Calculated properties

[DFT-PBEsol] FePd8 (I4/mmm, tetragonal), ↑↓↑↓ spin stacking of (001) planes: electronic DOS in a window of about ±0.4 eV centered on the Fermi energy = 1.169 states/eV per atom, largest on-site spin moment = 3.297 Bohr magnetons, relative energy vs. the run started from ferromagnetic order = 48.19 meV per Fe atom
[DFT (r2SCAN)] Ag2CdSiTe4 (Ama2, orthorhombic): electronic DOS in a window of about ±0.4 eV centered on the Fermi energy = 0.361 states/eV per atom, ΔE relative to the I-42m configuration = 104.5 meV/atom
[DFT-PBEsol] Al5LuMn2 (I4/mmm, tetragonal): electronic DOS in a window of about ±0.4 eV centered on the Fermi energy = 0.436 states/eV per atom, largest on-site spin moment = 2.201 Bohr magnetons
[DFT (LDA)] Mo3TaW2 (I4/mmm, tetragonal): electronic DOS in a window of about ±0.4 eV centered on the Fermi energy = 0.477 states/eV per atom
[DFT-PBEsol] Ag5PdAl9 (R3), +2.4% biaxial strain in the (10-10) plane: electronic DOS in a window of about ±0.4 eV centered on the Fermi energy = 0.299 states/eV per atom, strain energy = 9.373 meV/atom, avg. in-plane stress (+ = tension) = 3.440 GPa
[WC] Ti6NbAl5 (Cmmm): electronic DOS in a window of about ±0.4 eV centered on the Fermi energy = 0.900 states/eV per atom
[HSE06+D3(BJ)] C4H9P7 (P21/m, monoclinic): electronic DOS in a window of about ±0.4 eV centered on the Fermi energy = 0.059 states/eV per atom
[r2SCAN-L] Mo3NbS8 (Imm2, orthorhombic): electronic DOS in a window of about ±0.4 eV centered on the Fermi energy = 0.291 states/eV per atom